First-principles data

| Compound | Functional | Hirshfeld charge of Sn in the first product [e] | Internuclear distance R(H–H) of the bond created in the second product [angstrom] | Mayer BO (new H-H bond, product 2) |
|---|---|---|---|---|
| gas-phase reaction between Sn(CH₃)₄ and atomic H yielding Sn(CH₂)(CH₃)₃ and H₂ by abstraction | ωB97X-D3(BJ) | 0.51 | 0.76 | 1.00 |